Q: What does LDA give for TiTaNbC3 (Imm2)?
A: The electronic density of states near the Fermi level (within about 0.4 eV) is 0.324 states/eV per atom.

Task: estimate the HSE06 result for CoSi (Immm).
Answer: lowest zone-centre optic mode frequency (negative when imaginary) 189.9 cm^-1